Calculated properties

Q: What does HISS+SOC give for In₂SnGeSe₄ (P2/m, No. 10)?
A: The volume is 24.7 Å³ per atom.